Calculated properties

At the HSE level, HoO3H3 (space group R3, rhombohedral) (remark: 4f levels left out) shows a calculated E_gap of 5.8 eV. According to r²SCAN, LiVN2F4 (space group I-4) has a ρ of 2.57 g/cm^3, a formation energy with respect to competing phases of 133 meV/atom and an atomization energy per atom of 4.74 eV per atom. According to HSE, VNb2O4 (space group P-3m1, trigonal) has a calculated E_gap of 0.8 eV. At the r²SCAN+U level, CoAg3F6 (space group C2/m, monoclinic) shows a net magnetic moment μ of 0.0 μB/atom.